r2SCAN predicts that B on Si's site next to P on Si's site in 4H-SiC in P63mc (4H polytype, charge 0, on the Si site with 4 C at 1.89 to 1.90 Å and the Si site with 4 C at 1.88 to 1.89 Å, atom: P with 4 C at 1.82 to 1.84 Å, part of the defect) has a Bader charge of P (ground state) of 2.26 e. r2SCAN predicts that P_i diffusion in RuAl (ruthenium aluminide) in No. 221 (P adjacent to 2 Al and 4 Ru at the highest saddle of the three-dimensional diffusion path, with host Al shifted out of lattice positions) has a Bader charge of P of -0.84 e and a Bader volume of P of 13.6 Å³.